- amorphous InGaZnO_x (In/Ga/Zn molar ratio 1/3/6), O atom (of those within 4 Å) whose 1s level changes most at an O vacancy (charge 0): LAK with a full core hole on r2SCAN geometries (remark: such values missed their lab check; a learned potential made the glass; some sites may ionize in a larger cell; some sites include a lasting rearrangement of the glass) standard deviation (1σ) of the O K-edge absorption centroid shift over 33 sites 0.14 eV, mean O K-edge XAS centroid shift for the 3 sites bonded to 1 Ga and 2 Zn, relative to the same atom in the defect-free structure -0.08 eV, mean O K-edge XAS centroid shift for the 9 sites bonded to 1 Ga and 3 Zn, relative to the same atom in the defect-free structure -0.01 eV, O K-edge XANES centre-of-gravity shift relative to the defect-free host at the same atom, averaged over the 5 sites coordinated by 1 In, 1 Ga and 2 Zn -0.16 eV, mean O K-edge XAS centroid shift for the 3 sites bonded to 1 In and 3 Zn, relative to the same atom in the defect-free structure -0.08 eV
- amorphous InGaZnO_x (In/Ga/Zn molar ratio 4/1/1), O atom (of those within 4 Å) whose 1s level changes most at an O vacancy (charge 0): r2SCAN with a full core hole (remark: such values missed their lab check; a learned potential made the glass; some sites may ionize in a larger cell; some sites aren't minima in HSE06; some sites include a lasting rearrangement of the glass) standard deviation (1σ) of the O K-edge absorption centroid shift over 25 sites 0.18 eV, mean O K-edge XAS centroid shift for the 4 sites bonded to 2 In and 1 Ga, relative to the same atom in the defect-free structure -0.20 eV, mean O K-edge XAS centroid shift for the 3 sites bonded to 2 In and 1 Zn, relative to the same atom in the defect-free structure 0.03 eV, shift of the O K-edge absorption centroid relative to the same atom without the defect, mean over the 3 sites bonded to 3 In -0.15 eV, mean O K-edge XAS centroid shift for the 3 sites bonded to 3 In and 1 Zn, relative to the same atom in the defect-free structure 0.02 eV, shift of the O K-edge absorption centroid relative to the same atom without the defect, mean over the 6 sites bonded to 4 In -0.20 eV